According to r2SCAN meta-GGA, Ir₃InAl₂ (space group #123) has a ρ × λ (worst axis) of 16.1 ×10⁻¹⁶ Ω m².
At the r2SCAN meta-GGA level, YCoSn₂ (space group #2) shows a ρ × λ (worst axis) of 87.8 ×10⁻¹⁶ Ω m².
At the r2SCAN meta-GGA level, Sc₄InGa₃ (space group #25) shows a ρ × λ (worst axis) of 28.0 ×10⁻¹⁶ Ω m² and a degree of spin polarization of the current of 21 %.
At the r2SCAN meta-GGA level, ScRh2PtB (space group P4/mmm) shows a ρ × λ (worst axis) of 310 ×10⁻¹⁶ Ω m².
According to r2SCAN meta-GGA, Sr₂Pd₅Zn₅ (space group #47) has a ρ × λ (worst axis) of 25.3 ×10⁻¹⁶ Ω m².
According to r2SCAN+U+rVV10, Rb3Ag2FeCl9 (space group P-3m1) has a ρ × λ (worst axis) of 224 ×10⁻¹⁶ Ω m² and a degree of spin polarization of the current of 100 %.
According to r2SCAN meta-GGA, Mg₂Pd₆BAs (space group #2) has a ρ × λ (worst axis) of 25.6 ×10⁻¹⁶ Ω m².
At the r2SCAN meta-GGA level, CoPdGe₂ (space group #26) shows a ρ × λ (worst axis) of 82.5 ×10⁻¹⁶ Ω m².